Simulation summary

| formula | symmetry | theory | result |
|---|---|---|---|
| CaTiN2 | #59 | DFT (PBEsol) | G_VRH 60.94 GPa; isotropic Young's modulus in the Voigt–Reuss–Hill (VRH) scheme 158.0 GPa; Poisson's ratio (Voigt–Reuss–Hill average) 0.296; polycrystalline longitudinal sound velocity 7.575 km s⁻¹; polycrystalline shear wave velocity 4.074 km s⁻¹ |
| YInSe3 | #160 | PET-OMAD-S+D3(BJ) (machine-learned potential) | G_VRH 20.30 GPa; isotropic Young's modulus in the Voigt–Reuss–Hill (VRH) scheme 53.03 GPa; C11 78.56 GPa; C12 30.85 GPa; C13 29.37 GPa; C33 74.99 GPa |
| ordered Sn0.125Si0.875 | #115 | DFT (r2SCAN) | G_VRH 60.30 GPa; isotropic Young's modulus in the Voigt–Reuss–Hill (VRH) scheme 147.1 GPa; C11 176.3 GPa; C12 29.58 GPa; C13 56.44 GPa |
| VGe2 | I4/mmm | PET-OMAD-S (machine-learned potential) | G_VRH 99.67 GPa; isotropic Young's modulus in the Voigt–Reuss–Hill (VRH) scheme 241.4 GPa; relative energy vs. the Fddd polymorph 46.51 meV per atom; Poisson's ratio (Voigt–Reuss–Hill average) 0.211; polycrystalline longitudinal sound velocity 5.981 km s⁻¹; polycrystalline shear wave velocity 3.620 km s⁻¹ |
| TiIr7 | #225 | PET-OMat-S (machine-learned potential) | G_VRH 195.7 GPa; isotropic Young's modulus in the Voigt–Reuss–Hill (VRH) scheme 485.3 GPa; C11 504.3 GPa; C12 215.0 GPa; C44 239.5 GPa; Poisson's ratio (Voigt–Reuss–Hill average) 0.240 |
| Ag3InAl2Se6 | #24 | MACE-MPA-0 (machine-learned potential) | G_VRH 14.45 GPa; isotropic Young's modulus in the Voigt–Reuss–Hill (VRH) scheme 39.31 GPa; relative energy vs. I-4 ordering 1.859 meV per atom; Poisson's ratio (Voigt–Reuss–Hill average) 0.361; polycrystalline longitudinal sound velocity 3.631 km s⁻¹; polycrystalline shear wave velocity 1.696 km s⁻¹ |
| Pb3Nb2HfO9 | P-3m1 | MACE-MPA-0 (machine-learned potential) | G_VRH 51.25 GPa; isotropic Young's modulus in the Voigt–Reuss–Hill (VRH) scheme 138.6 GPa; C11 220.4 GPa; C12 116.1 GPa; C13 131.2 GPa; C33 212.2 GPa |
| Pb2As2S3Po2 | P-3m1 | rVV10 | G_VRH 22.68 GPa; isotropic Young's modulus in the Voigt–Reuss–Hill (VRH) scheme 58.21 GPa; C11 86.00 GPa; C12 27.95 GPa; C13 31.02 GPa; C33 57.10 GPa |
| Pd6BiTe2 | #107 | PET-MAD-S 1.6 (machine-learned potential) | G_VRH 23.24 GPa; isotropic Young's modulus in the Voigt–Reuss–Hill (VRH) scheme 64.36 GPa; C11 117.6 GPa; C12 74.93 GPa; C13 81.30 GPa; C33 131.2 GPa |
| WPd2NiGe2 | #115 | PET-OMat-S (machine-learned potential) | G_VRH 11.94 GPa; isotropic Young's modulus in the Voigt–Reuss–Hill (VRH) scheme 34.99 GPa; C11 174.2 GPa; C12 166.3 GPa; C13 142.3 GPa; C33 257.9 GPa |
| Y2ScInAs4 | I-4m2 | PET-MAD-S 1.6 (machine-learned potential) | G_VRH 38.26 GPa; isotropic Young's modulus in the Voigt–Reuss–Hill (VRH) scheme 97.84 GPa; C11 163.8 GPa; C12 30.21 GPa; C13 34.06 GPa; C33 140.2 GPa |
| Y2Pt5P2 | P4/mmm | DFT (PBEsol) | G_VRH 45.27 GPa; isotropic Young's modulus in the Voigt–Reuss–Hill (VRH) scheme 125.0 GPa; C11 223.2 GPa; C12 129.3 GPa; C13 154.6 GPa; C33 259.5 GPa |
| Ir2CuAl4 | #166 | PET-OMAD-S (machine-learned potential) | G_VRH 52.50 GPa; isotropic Young's modulus in the Voigt–Reuss–Hill (VRH) scheme 141.7 GPa; C11 262.3 GPa; C12 126.6 GPa; C13 101.8 GPa; C33 236.4 GPa |
| MgZn3C4N8 | #166 | DFT (r2SCAN) | G_VRH 32.49 GPa; isotropic Young's modulus in the Voigt–Reuss–Hill (VRH) scheme 89.39 GPa; C11 157.9 GPa; C12 65.97 GPa; C13 77.17 GPa |
| Ta2Ni12Si7 | #147 | MACE-MPA-0 (machine-learned potential) | G_VRH 68.89 GPa; isotropic Young's modulus in the Voigt–Reuss–Hill (VRH) scheme 183.4 GPa; C11 273.5 GPa; C12 121.2 GPa; C13 159.5 GPa; C33 207.1 GPa |
| Ti8NiZn3 | #123 | PET-OMat-S (machine-learned potential) | G_VRH 51.01 GPa; isotropic Young's modulus in the Voigt–Reuss–Hill (VRH) scheme 132.6 GPa; C11 173.2 GPa; C12 62.69 GPa; C13 96.72 GPa; C33 132.5 GPa |